Computed values

compound	system	theory	remark	passivation reaction energy (negative = exothermic) with H2 and O2 molecules as reservoirs, EF at mid-gap of Ge [eV]	passivation reaction energy (negative if exothermic) from H2O (Fermi level at mid-gap of Ge) [eV]
O vacancy with added H and OH near the interface of GeO2 on Ge(001)	a-GeO2 side of interface 1, d = 0.4 Å	HISS	one site in one model; a lower structure may be missing; not checked against measurements	-3.58	-0.82